According to HSE06, C28H20N4O10 (#2) has a computed band-gap energy of 1.58 eV.

According to r2SCAN+rVV10, CsTlHgSe2 (P2/c) has a mean Bader effective charge Q_B of Cs of 0.80 e, a mean Bader effective charge Q_B of Tl of 0.41 e, a mean Bader effective charge Q_B of Hg of 0.29 e and a mean Bader effective charge Q_B of Se of -0.75 e.

At the HSE06 level, Mn3NpO6F2 (#12) shows a magnitude of the largest Mn magnetic moment within atomic spheres of 4.23 μB, a magnitude of the largest Np magnetic moment within atomic spheres of 1.28 μB and a magnitude of the largest F magnetic moment within atomic spheres of 0.11 μB.

According to r2SCAN+rVV10 shifted to the HSE06 gap, K3OAt (Pm-3m) has a RI (long-wavelength limit) of 1.80, an optical dielectric constant of 3.25, an optical constant n at 589 nm of 1.92, a lowest photon energy with direct absorption coefficient α_dir ≥ 1 μm⁻¹ of 1.95 eV, a computed offset of the absorption onset above the band gap of 0.04 eV and a lowest photon energy with direct absorption coefficient α_dir ≥ 10 μm⁻¹ of 4.71 eV.